Calculated properties

the reaction Al(CH3)3Br* + MoO2Br* → Al(CH3)2Br* + MoO2(CH3)Br* on Mo(321)
functional: rev-vdW-DF2
remark: this method puts whole depositions too far uphill
reaction energy (each species adsorbed separately): -0.85 eV

the reaction CH3C(C)C(C)CH2* → CH2C(C)C(C)CH2* + H* on Ru(0001) precovered with 3.9 O per nm², 1.02 nm² cell
functional: rev-vdW-DF2
remark: not checked against measurements; the layer rearranges into a higher form than its reference, and a lower one may exist
reaction energy (each species adsorbed separately): 0.26 eV

amorphous SiO2 surface bearing 4.1 OH groups per nm², reaction O-H* + Hf(NEtMe)4 → O-Hf(NEtMe)3* + HNEtMe (Hf(NEtMe)4 = tetrakis(ethylmethylamido)hafnium) at a full inhibitor layer of (dimethylamino)trimethylsilane (bound by SiMe3(NMe2) + H* → SiC3H9* + C2H7N; 2.8 per nm²), less one molecule per cell,, 1.45 nm² of surface per supercell
functional: optB88-vdW//r²SCAN+rVV10
remark: not checked against measurements; one patch of a glass that a learned potential made; the slab has a lower form
reaction energy (from the separated reactants to the adsorbed products): -2.03 eV
reaction energy (from the separated reactants to the separated products): -1.21 eV